Calculated properties

- Al4PAs2Sb (P3m1, #156): SevenNet-0 (machine-learned potential) shear modulus (Hill average) 26.26 GPa, Young's modulus (Hill average) 69.50 GPa, elastic constant C11 102.9 GPa, elastic constant C12 48.21 GPa, elastic constant C13 40.87 GPa, elastic constant C33 124.9 GPa